Computed values

Ca2LaNbO6 (R3) was studied in r²SCAN, where its number of 5d electrons per lanthanum atom in filled states equals 1.2, its centroid of the occupied La 5d PDOS (E_VBM = 0) equals -2.14 eV, its number of 4f electrons per lanthanum atom in filled states equals 0.2, its centroid of the occupied La 4f PDOS (E_VBM = 0) equals -1.16 eV, its number of 4d electrons per niobium atom in filled states equals 2.5 and its centroid of the occupied Nb 4d PDOS (E_VBM = 0) equals -3.15 eV.
Within r2SCAN+rVV10, Ba2RuZnN (P4/mmm) is found to have a number of 5p electrons per barium atom in filled states of 6.0, a barium 5p band centre (filled states only, Fermi level at zero) of -13.44 eV, a number of 4d electrons per ruthenium atom in filled states of 7.2, a ruthenium 4d band centre (filled states only, Fermi level at zero) of -1.83 eV, a number of 3d electrons per zinc atom in filled states of 10 and a zinc 3d band centre (filled states only, Fermi level at zero) of -7.48 eV.
Within r2SCAN+rVV10, C12H12N6O2 (P21/c) is found to have a number of 2p electrons per carbon atom in filled states of 2.7, a centroid of the occupied C 2p PDOS (E_VBM = 0) of -5.16 eV, a number of 1s electrons per hydrogen atom in filled states of 0.7, a centroid of the occupied H 1s PDOS (E_VBM = 0) of -5.28 eV, a number of 2p electrons per oxygen atom in filled states of 4.1 and a centroid of the occupied O 2p PDOS (E_VBM = 0) of -5.22 eV.
Sc5PtGa4 (P4/mmm) was studied in r²SCAN, where its number of 4p electrons per gallium atom in filled states equals 2.4 and its gallium 4p band centre (filled states only, Fermi level at zero) equals -2.77 eV.